trigonal SrBe2SiO5 (P31c, #159)
functional: hybrid DFT (HSE06)
calculated smallest direct gap: 6.59 eV
calculated E_gap with SO coupling: 6.51 eV

hexagonal LiMnP3O9 (P-6c2, #188)
functional: r²SCAN+U
calculated smallest direct gap: 4.66 eV

2H-silver aluminate
functional: DFT (PBEsol)
calculated smallest direct gap: 2.61 eV

monoclinic Cu4GeS4 (P21/c, #14)
functional: hybrid DFT (HSE06)
calculated smallest direct gap: 1.38 eV
calculated E_gap with SO coupling: 1.37 eV

rhombohedral VWMnFe3Al2 (R3m, #160)
functional: hybrid DFT (HSE06)
calculated smallest direct gap: 1.00 eV
calculated E_gap with SO coupling: 0.69 eV

orthorhombic palladium dioxide (PdO2) (Pnnm, #58)
functional: hybrid DFT (HSE06)
calculated smallest direct gap: 2.43 eV

tetragonal Sr11P6O2 (P-4m2, #115)
functional: DFT (r2SCAN)
calculated smallest direct gap: 1.27 eV

Li2MgHfO4 (I-4m2)
functional: hybrid DFT (HSE06)
calculated smallest direct gap: 5.45 eV